First-principles data

When an added hydrogen atom in amorphous WSi2 (in one cell, at the highest saddle of the easiest endless path, with nearby atoms Si 1.74, W 1.81, W 2.24 Å away) is calculated with r2SCAN meta-GGA (remark: a learned potential made the glass), the Bader effective charge of H is -0.50 e, the approximate partial atomic volume of hydrogen is 2.8 Å3 and the max. host atom displacement (Si moves most) is 0.20 angstrom.
When the bound H–vacancy pair, with the vacancy on the C site, in tungsten monocarbide [P-6m2, hexagonal] (H next to 6 W and 8 C) is calculated with r2SCAN meta-GGA, the net Bader charge of hydrogen is -0.46 e and the H Bader volume is 4.8 Å3.
When the V_O+H complex in a-InZnO with In:Zn = 1:2 (charge 0, with H bonded to Zn at 1.64 Å, Zn at 1.73 Å, and 2.58 Å from the nearest O) is calculated with r2SCAN meta-GGA (remark: a learned potential made the glass), the q_Bader(H) is -0.41 e.
When the bound H–vacancy pair, with the vacancy on the V site, in divanadium nitride [P-31m, trigonal] (H next to 5 V and 2 N) is calculated with r2SCAN meta-GGA, the net Bader charge of hydrogen is -0.57 e and the H Bader volume is 5.0 Å3.
When hydrogen-occupied oxygen vacancy (one H) in a-In-Ga-Zn-O, metal atomic ratio In:Ga:Zn = 1:4:1 (charge 0, with H bonded to Ga at 1.62 Å, Ga at 1.88 Å, and 2.54 Å from the nearest O) is calculated with r2SCAN meta-GGA (remark: a learned potential made the glass), the q_Bader(H) is -0.47 e.
When interstitial H in amorphous In-Ga-Zn oxide (In:Ga:Zn = 4:1:1) (charge 0, with H bonded to Zn at 1.70 Å, and 2.25 Å from the nearest O) is calculated with r2SCAN meta-GGA (remark: a learned potential made the glass), the q_Bader(H) is -0.15 e.
We ran r2SCAN meta-GGA on a single H atom trapped in an O vacancy in low-density amorphous InGaZnO4 (5.24 g cm⁻³) (charge 0, with H bonded to Ga at 1.55 Å, and 2.69 Å from the nearest O) (remark: a learned potential made the glass) and found that its q_Bader(H) is -0.40 e.
When an added hydrogen atom in amorphous Pd78Cu6Si16 (in one cell, at the most stable site, with nearby atoms Pd 1.81, Pd 1.83, Pd 1.86, Pd 2.23 Å away) is calculated with r2SCAN meta-GGA (remark: a lowest site has an imaginary mode, so a lower one may exist; a learned potential made the glass), the Bader effective charge of H is -0.07 e, the approximate partial atomic volume of hydrogen is 2.4 Å3 and the max. host atom displacement (Pd moves most) is 0.05 angstrom.